Q: What does r²SCAN0 give for NP7Si8 (Cm)?
A: The theoretical band gap is 1.44 eV.

Task: estimate the HISS result for Li2TlI2Cl (I-42m).
Answer: theoretical band gap 3.93 eV

Q: What does HSE06 give for BeZnCuGaSe4 (I-4)?
A: The theoretical band gap is 2.38 eV.

Q: What does HSE12 give for CdPb2S3(001) surface (Cmcm) (11.7 Å thin film)?
A: The theoretical band gap is 2.10 eV.

Task: estimate the PBEsol+DMFT result for O5RuW (Amm2).
Answer: theoretical band gap 0.00 eV

Q: What does PBEsol give for BeCdSSe(11-20) surface (P3m1) (13.3 Å thin film)?
A: The theoretical band gap is 1.49 eV.

Task: estimate the HSE06 result for Ag2ZnAsSe4 (I-4).
Answer: theoretical band gap 0.00 eV

Q: What does GW (G₀W₀@PBEsol) give for PbSe5Sr4 (I4/m)?
A: The theoretical band gap is 2.77 eV.

Q: What does HISS+SOC give for K2PbSe4Sn2(010) surface (C2/m) (8.3 Å thin film)?
A: The theoretical band gap is 2.06 eV.

Q: What does PBEsol give for AlGa2Y6(10-10) surface (P-62m) (6.7 Å thin film)?
A: The theoretical band gap is 0.00 eV.

Task: estimate the HSE03 result for C2NiPu(010) surface (Amm2) (6.8 Å thin film).
Answer: theoretical band gap 0.00 eV

Task: estimate the AM05 result for the (001) surface of PbO2 (lead dioxide) (Pnma) (8.5 Å thin film) (remark: doubtful: the cells may differ in a second way, such as a distortion that only some of them made, so their differences needn't come from the stated change).
Answer: theoretical band gap 0.41 eV
When bulk PbO2 (β, P42/mnm) is measured, the optical gap is 1.7 eV.

Q: What does HSE06 give for Al3EuZn (F222)?
A: The theoretical band gap is 0.00 eV.

Task: estimate the r2SCAN result for FeGaMnMo(110) surface (F-43m) (6.1 Å thin film) (remark: doubtful).
Answer: theoretical band gap 0.00 eV

Q: What does LDA give for PtY5Zn4(110) surface (P4/mmm) (7.5 Å thin film)?
A: The theoretical band gap is 0.00 eV.

Q: What does HSE06 give for RhSb2 (rhodium diantimonide) (P2_1/c)?
A: The theoretical band gap is 0.15 eV.